Calculated properties

HSE06-D3(BJ)//r2SCAN+rVV10 run on amorphous SiO2 with 4.1 OH per 100 Å² of surface, reaction O-[C5H13O2Si]* + RuCp2 → O-Ru(C5H5)* + [C5H13O2Si]C5H5 (RuCp2 = bis(cyclopentadienyl)ruthenium) at a full inhibitor layer of trimethoxy(propyl)silane (bound by Si(nPr)(OMe)3 + H* → SiC5H13O2* + CH4O; 2.8 per nm²), less one molecule per cell,, surface cell area 1.45 nm² (remark: not checked against measurements; one patch of a glass that a learned potential made; the slab has a lower form) finished: reaction energy (from the separated reactants to the adsorbed products) = 3.19 eV
optB88-vdW//r2SCAN+rVV10 run on clean tungsten (110) surface, reaction Ta(NtBu)(NMe2)3 → Ta(NtBu)(NMe2)2* + NMe2* (Ta(NtBu)(NMe2)3 = (tert-butylimido)tris(dimethylamido)tantalum), surface cell area 1.13 nm² (remark: not checked against measurements) finished: reaction energy (from the separated reactants to the adsorbed products) = -4.26 eV